DFT results

| Compound | Space group | Case | Theory | Result |
|---|---|---|---|---|
| InGaSb2 | P3m1 | (11-20) surface, 4.4 Å film | PBE+D3(BJ) | ionization potential 4.90 eV |
| (11-20) VScC2 surface | R-3m | 6.1 Å thick | DFT-PBE | density of states within about 0.2 eV of the Fermi level 0.254 states/eV per atom |
| (11-20) ordered Cd0.5Hg0.5S0.5Se0.5 surface | R3m | 8.5 Å thick | DFT (LDA) | surface energy 0.42 J/m² |
| Nb3Br8 | R-3m | nanosheet, 2 ML | PBE+D3(BJ) | mean distance to the nearest neighbour 2.621 Å; height between the outermost atoms 10.48 Å; mean spacing of the layers 6.458 Å |